First-principles data

Task: estimate the LAK with a full core hole on r2SCAN geometries result for an O atom (neighbours Zn at 1.97 Å (which has 4 O), Zn at 1.98 Å (4 O), In at 2.10 Å (6 O), In at 2.27 Å (6 O)) in amorphous ternary oxide containing indium and zinc in a mole ratio of 1 to 2 (quenched sample no. 5, free of defects, convolved with a 1 eV broadening function, energies calibrated on the observed peak of ZnO) (remark: such values missed their lab check; a learned potential made the glass).
Answer: photon energy at which the O K-edge absorption cross section first reaches 0.25 Mb 532.02 eV, E<sub>centroid</sub> (O K-edge XAS, 528–548 eV) 538.41 eV, O K-edge XAS peak position (1st of 4 peaks) 533.5 eV, energy of the 2nd of 4 peaks in the O K-edge XANES 536.9 eV, hν at O K-edge XAS peak 3 of 4 538.4 eV and photon energy of the 4th of 4 absorption maxima at the oxygen K edge 542.9 eV

Task: estimate the binary-encounter-Bethe (BEB) theory on G0W0 levels//ωB97X-D3(BJ) result for gaseous GeH3Br (name: bromogermane) (remark: this method missed its lab check).
Answer: total electron ionization (EI) cross-section maximum 9.15 Å²

Q: What does r2SCAN+rVV10 give for a P atom (bonded to 3 H, and to Al of the surface) of intact adsorbed PH3 on (0001) surface of AlN with three fluorine atoms for every four outermost aluminum atoms (surface coverage 1.00 nm⁻²) (remark: the slab has an unscreened polarization field; a bond of the surface opens)?
A: The bond length d(P-H) is 1.40 Å, the phosphorus–aluminum bond distance to the surface is 2.45 Å and the height relative to the topmost heavy atom of the surface before adsorption is 0.7 Å.

Q: What does PBEsol give for t-Hf<sub>0.5</sub>Zr<sub>0.5</sub>O<sub>2</sub>:Tb (P42/nmc) with 18.8% Tb on the cation sublattice and 4.69% charge-compensating V_O on the O sublattice (stress-free, Hf<sub>13</sub>Zr<sub>13</sub>Tb<sub>6</sub>O<sub>61</sub> SQS supercell, one configuration) (remark: the same calculation in r2SCAN+rVV10 missed its lab check; the polar phase is strongly distorted; a more distorted form of the stress-free polar phase is lower; the tetragonal cell is distorted, and is tetragonal only on average; nearer to cubic than to tetragonal)?
A: The ΔE vs. Pca2_1 is -72.7 meV per formula unit.

Q: What does r2SCAN+rVV10 give for the etch step (*NH)(*O)2SiF + HCl(g) → (*NH)(*O)SiClF + *OH (HCl breaking the Si-O back bond; NH in place of one of the site's O neighbours) on hydroxylated α-cristobalite SiO<sub>2</sub>(101) (4.9 OH/nm², single silanols) (1.63 nm² surface cell) (remark: charges from the smooth valence density)?
A: The summed Bader partial charge of the atoms supplied by the gas (transition state) is -0.07 e and the total Bader charge of the gas-derived atoms in the adsorbed product state is -0.05 e.

Q: What does harmonic transition-state theory on r2SCAN+rVV10//rev-vdW-DF2 give for the reaction CoCp(CO)2* → Co(cyclo[CCHCHCHCH])(CO)2* + H* on Co/Si-terminated CoSi(100) precovered with 5.1 I per nm² (surface cell area 1.56 nm²) (remark: the same calculation in rev-vdW-DF2 missed its lab check on clean surfaces' barriers; the barrier may be too high, as the path starts above the reactants' lowest state; the slab's lower magnetic state isn't used; may be too fast, as any rise to the separated fragments isn't counted)?
A: The log10(k<sub>f</sub>/s⁻¹) at 200 °C is 7.9, the log10(k<sub>f</sub>/s⁻¹) at 300 °C is 8.7, the log10(k<sub>f</sub>/s⁻¹) at 400 °C is 9.4 and the log10 γ (reaction probability per gas-phase collision with the surface, no blocking by the layer, 300 °C) is -5.4.

Task: estimate the r2SCAN result for chlorine at an interstitial site in AlCTi<sub>2</sub> [No. 194] (p(HCl) = p(H<sub>2</sub>) = 1 bar, assuming no compound formation) (remark: not checked against measurements).
Answer: log10 of the chlorine solubility (atoms per host atom) at 100 °C -28.6, log10 of the chlorine solubility (atoms per host atom) at 400 °C -18.4 and log10 of the chlorine solubility (atoms per host atom) at 800 °C -13.5

Q: What does r2SCAN ΔSCF on r2SCAN+rVV10 geometries give for a C atom (in C2HCoO2; bonded to O and Co; one of 2 alike) of the adsorbed product of the step Si-H* + CoCp(CO)2 → Si-Co(CO)2* + CpH on H-terminated Si(100)-(2×1) (one H per dimer atom) (surface coverage 0.85 nm⁻²) (remark: not checked against measurements; the product may have lower forms)?
A: The initial-state part of the C 1s shift (relative to C bonded to O and Co in gaseous CoCp(CO)2) is -0.04 eV.

Task: estimate the HISS result for Al on Ge's site next to In on Ge's site in diamond-cubic Ge [Fd-3m] (net spin 0 μB at charge 0 and 1 μB at charge -1) (remark: the pair isn't bound at some charges).
Answer: mass-weighted displacement ΔQ between charge states 0 and -1 2.29 amu^½ Å and largest atom displacement on changing charge state, 0/-1 0.16 Å

Task: estimate the LDA result for SrTiO<sub>3</sub> (perovskite, 8 f.u. cell, 2 Nd in place of Sr, 2 Al in place of Ti) (one quasi-random cell, stress-free, space group Amm2, pseudocubic axes a ≤ b ≤ c) (remark: the same calculation in PBEsol on the r2SCAN+rVV10 structure missed its lab check).
Answer: electronic contribution to the permittivity along a 5.77, high-frequency dielectric constant along b 5.73 and cc component of the high-frequency dielectric tensor ε<sub>∞</sub> 5.73

Q: What does r2SCAN give for O interstitial near the amorphous ZrO<sub>2</sub>/amorphous Al<sub>2</sub>O<sub>3</sub> interface (0.9 Å from interface 1 in a-Al<sub>2</sub>O<sub>3</sub>, coordinated by 2 Al and 1 Zr in the +2 charge state and by 3 Al in the -2 charge state) (remark: one site in one model; shallow levels aren't counted; the defect moves or rebonds away from this site; its depth differs with its charge)?
A: The stable defect charge at E<sub>F</sub> − E<sub>V</sub> = 0, with E<sub>V</sub> that of a-ZrO<sub>2</sub> is 2 e and the defect charge state with the Fermi level at the conduction band edge of amorphous ZrO<sub>2</sub> is -2 e.

Task: estimate the rev-vdW-DF2//r2SCAN+rVV10 result for the reaction H* + H* → H2(g) (recombinative desorption) at two top atoms that face each other across a trough (Ga-H and Sb-H) on GaSb (110) surface, otherwise clean (1.58 nm² surface cell) (remark: not checked against measurements).
Answer: ΔE<sub>rxn</sub> (separated products) -0.47 eV, pre-desorption reaction energy (to adsorbed products) -0.52 eV and energy needed to release the adsorbed product into the gas phase 0.05 eV

Q: What does HISS give for a near-interface V_O–H defect in the Al<sub>2</sub>O<sub>3</sub>/GaN(0001) stack (depth 2.7 Å in a-Al<sub>2</sub>O<sub>3</sub> from interface 1 with the Ga face (0001) of GaN) (remark: one site in one model; includes a wider rearrangement of the stack; the same calculation in HSE06 missed its lab check)?
A: The ε(+1/-1) − E<sub>VBM</sub>, GaN is 3.98 eV.

Q: What does r2SCAN give for an O atom (bonded to 2 In and 2 Zn; 3.71 Å from the defect) at an O vacancy holding one H (charge +1; as H on metal; the missing O was bonded to 3 In and 1 Zn; nearest metals In at 2.1 Å, In at 2.2 Å, In at 2.5 Å, Zn at 2.7 Å and In at 3.6 Å) in amorphous ternary oxide containing indium and zinc in a mole ratio of 2 to 1 (remark: such values missed their lab check; a learned potential made the glass; includes a lasting rearrangement of the glass)?
A: The ¹⁷O quadrupolar coupling constant C_Q is -2.99 MHz and the η (EFG) is 0.57.

Q: What does r2SCAN ΔSCF on r2SCAN+rVV10 geometries give for a Si atom (bonded to H and Cl, and to 3 Mo of the surface) of intact adsorbed SiH3Cl on Mo(110) (clean surface) (surface coverage 0.89 nm⁻²) (remark: not checked against measurements; at best metastable, as a reacted form is lower)?
A: The Si 2p3/2 CLS (reference: Si bonded to 3 H and Cl in SiH<sub>3</sub>Cl gas, WF of the adsorbate-free surface added) is -2.71 eV, the initial-state part of the Si 2p3/2 shift (relative to Si bonded to 3 H and Cl in gaseous SiH3Cl, after adding the adsorbate-free surface's work function) is 0.80 eV and the final-state (screening) part of the Si 2p3/2 shift (relative to Si bonded to 3 H and Cl in gaseous SiH3Cl, after adding the adsorbate-free surface's work function) is -3.51 eV.

Task: estimate the harmonic transition-state theory on rev-vdW-DF2 result for the reaction NiCp(NO)* → Ni(Cp)* + NO* on Ni/Si-terminated NiSi(111) precovered with 5.2 Cl per nm² (surface cell area 1.16 nm²) (remark: this method missed its lab check on clean surfaces' barriers; the layer rearranges into a higher form than its reference, and a lower one may exist; the search may have missed a lower arrangement of the layer; may be too fast, as any rise to the separated fragments isn't counted).
Answer: log10(k<sub>f</sub>/s⁻¹) at 200 °C 6.1, log10(k<sub>f</sub>/s⁻¹) at 300 °C 7.2, log10(k<sub>f</sub>/s⁻¹) at 400 °C 8.0 and log10 γ (reaction probability per gas-phase collision with the surface, no blocking by the layer, 300 °C) 0.0

Task: estimate the HSE06 result for Mo on Ga's site in zinc-blende GaAs [F-43m] (in its lowest form at each charge).
Answer: formation energy relative to the unstrained crystal at -1.5% hydrostatic volume strain, charge -1, Fermi energy at the valence band edge 15 meV, change in defect formation energy at -2% biaxial strain in the (001) plane, most favorable orientation, charge state -1, Fermi level at the VBM -66 meV and ΔE<sub>form</sub> (-1% strain, uniaxial stress ∥ [110], q = -1, E<sub>F</sub> at VBM, most stable orientation) -55 meV

Task: estimate the r2SCAN on HSE06 geometries result for manganese on a lattice site in cubic diamond (carbon) (charge 0, spin 1/2, about D2d symmetry, nucleus: C with 4 C at 1.53 to 1.55 Å, 3.92 Å from the atom with the most spin, mean of 8 alike) (remark: in a test radical the isotropic part was over 25% off the all-electron value).
Answer: isotropic ¹³C hyperfine coupling constant -1.46 MHz and dipolar part of the ¹³C hyperfine interaction, (A∥ − A<sub>iso</sub>)/2 -0.16 MHz

Q: What does PBEsol at r2SCAN's lattice give for C on O's site next to Sc on Hf's site in HfO2 [Pca21] (charge +2, at a 3-fold site of O, C1 symmetry)?
A: The average distance between the defect C atom and 2 neighboring O atoms is 1.398 Å.

Task: estimate the HSE06 on r2SCAN geometries result for an O atom (bonded to 1 In and 2 Ga; 3.23 Å from the defect) at an O vacancy holding two H (charge +2; as one H on metal and a hydroxyl; the missing O was bonded to 2 In and 2 Ga; nearest metals Ga at 1.9 Å, Ga at 2.4 Å, In at 2.5 Å, In at 3.0 Å and In at 3.4 Å) in amorphous phase of In-Ga-Zn-O with 2:3:1 cation stoichiometry (remark: such values missed their lab check; a learned potential made the glass).
Answer: ¹⁷O quadrupolar coupling constant C_Q 5.67 MHz

Q: What does TASK on r2SCAN+rVV10 geometries give for a shorted capacitor of polar (Pca21) Hf0.5Zr0.5O2 (111) between Rh(111) electrodes (10 cation planes thick, ordered alloy, fcc Rh strained to fit the film, abrupt single-domain model, polarization counted from cubic fluorite) (remark: the same calculation in r2SCAN+rVV10 missed its lab check; includes any change in the interface's bonding)?
A: The change in electron Schottky barrier height on polarization reversal (P away from minus toward the electrode) is -0.11 eV.

Task: estimate the r2SCAN result for interfacial Ar at coincident Mo(001)/TiN(001) (Γ = 1/0.79 atoms/nm², 8:9 interface supercell, twisted by 45°, TiN lattice strained -0.7% and -0.7%) (remark: not checked against measurements; an idealized interface, with no sites tried inside the TiN).
Answer: ΔE<sub>seg</sub> for the most stable segregation site, bulk Mo substitutional reference (negative = attractive) -4.03 eV

Q: What does optB88-vdW//rev-vdW-DF2 give for the reaction Al(CH3CH(CH2)CH3)2(CH3)* → Al(CH3CH(CH2)CH3)(CH3)* + CH3CH(CH2)CH3* on Al-terminated D023-ZrAl3(110) (remark: the same calculation in rev-vdW-DF2 missed its lab check; no saddle, as the path falls straight to the products)?
A: The forward barrier on the proposed reaction coordinate, measured from the adsorbed reactant is 0.09 eV and the apparent barrier along the proposed path, referenced to the gas-phase reactant is -1.37 eV.

Q: What does HSE06 ΔSCF on r2SCAN+rVV10 geometries give for a surface Ga atom (bonded to 3 N, and to C of the adsorbate; 0.1 Å above the adsorbate-free surface's top heavy atom) beside intact adsorbed CO on bare GaN(10-10) surface (surface coverage 1.01 nm⁻²) (remark: its lab check passed, but had no case like this; its calibration, in a metal, may not carry over)?
A: The Ga 2p3/2 BE (vs. E<sub>vac</sub> of the adsorbate-free surface, one-point calibration to experiment) is 1121.95 eV.

Task: estimate the ωB97M-V/C-PCM//B3LYP-D4 result for the aqueous cleavage of the Sn-O bond of Sn(CH3)(OH)2-OSn(OH)2CH3 (a cluster model of a tin-oxo resist) by H3PO4 (3 further explicit waters, etchant at 1 mol/L, a path on which the metal first binds the new group) (remark: this method missed its lab check; a deeper minimum may come first, from which it would be higher; rough, as its top isn't a saddle; the metal has fewer neighbors than in many solids, so may react far more easily than its film; the metal may hold too few waters; ωB97M-V's barriers on metals are below measured ones; forms with a further bridge, which can be much lower, were left out).
Answer: maximum Gibbs energy rise from the reactants or any minimum to a later transition state at 25 °C 20.4 kJ mol⁻¹

Task: estimate the PBEsol result for Ge<sub>2</sub>Pt<sub>3</sub> [No. 63] (remark: not checked against measurements; the lattice has imaginary phonons at 295 K in one or more functionals).
Answer: ρλ along the a axis at constant λ 9.00 ×10⁻¹⁶ Ω m², ρ₀λ product along b (constant mean free path approximation) 16.8 ×10⁻¹⁶ Ω m², resistivity–mean free path product for transport along c, constant-λ approximation 16.5 ×10⁻¹⁶ Ω m² and ρλ averaged over directions at constant λ 13.0 ×10⁻¹⁶ Ω m²

Task: estimate the r2SCAN ΔSCF result for the metal atom (of those within 4 Å) whose 1s level changes most at interstitial H (charge +1) in amorphous ternary oxide containing indium and gallium in a mole ratio of 1 to 2 (remark: not checked against measurements; a learned potential made the glass; some sites include a lasting rearrangement of the glass).
Answer: 1σ of the Ga 2p CLS (N = 21 sites with Ga as that atom) 0.22 eV

Q: What does optB88-vdW//rev-vdW-DF2 give for CH3NC(CH3)NCH2 adsorbed on Cu(111) (remark: the same calculation in rev-vdW-DF2 missed its lab check)?
A: The E<sub>ads</sub> (negative if bound) is -1.55 eV and the E<sub>form</sub> (ref. CH<sub>4</sub>(g), NH<sub>3</sub>(g), H<sub>2</sub>(g)) is 4.47 eV.

Q: What does rev-vdW-DF2 give for the reaction Sc(Me-amd)3* → Sc(Me-amd)2* + Me-amd* on Al/Sc-terminated Al3Sc(111) precovered with 3.4 C2H5 per nm² (2.03 nm² cell, Me-amd: N,N'-dimethylacetamidinate) (remark: this method missed its lab check on clean surfaces' barriers; the saddle has no imaginary mode on a rigid slab)?
A: The intrinsic activation energy of the surface step, from the adsorbed reactant is 0.49 eV, the E<sub>TS</sub> − E(gas-phase reactant) is -0.92 eV and the TS energy shift, covered minus clean surface, gas-referenced is 1.51 eV.

Q: What does r2SCAN give for a complex of a missing oxygen atom and an aluminum substitutional on lanthanum in hexagonal lanthana (charge +1, at a 6-fold site of O, C1 but nearly Cs symmetry, local vibrational mode: the 2nd highest of 4, mainly a stretch of O-Al) (remark: its lab check passed, but had no case like this)?
A: The harmonic isotopic shift on replacing ¹⁶O with ¹⁸O at a site 1.80 Å from the defect's Al is -19.3 cm-1.

Task: estimate the HSE06 result for Hf on Ge's site next to a vacancy of O in α-quartz GeO2 [P3121] (charge +1, spin 1/2, about C1 symmetry, nucleus: O with 2 Ge at 1.73 to 1.77 Å, 1.77 Å from the atom with the most spin) (remark: this charge is never the stable one).
Answer: oxygen-17 hyperfine interaction tensor eigenvalue closest to zero -93.0 MHz, ¹⁷O principal hyperfine coupling constant (middle by magnitude) -93.6 MHz, ¹⁷O HFC principal value A<sub>ii</sub> (greatest in magnitude) -129 MHz and core correction A<sub>1c</sub> to the ¹⁷O Fermi-contact hyperfine coupling 7.54 MHz

Q: What does ωB97X-D3(BJ) give for an intermediate of the gas-phase ligand exchange NbH3Cp2 + AlCl3 → NbH3CpCl + AlCpCl2 (S = 0, new bonds formed and old bonds not yet broken)?
A: The Nb–C distance (bond broken in the reaction) is 2.85 Å, the MBO of the Nb–C bond that breaks in the reaction is 0.46, the Al–Cl distance (bond broken in the reaction) is 2.18 Å, the MBO of the Al–Cl bond that breaks in the reaction is 0.84, the Nb-Cl internuclear distance for the bond formed in going from reactants to products is 2.57 Å and the Mayer bond order of the Nb–Cl bond formed in the reaction is 0.51.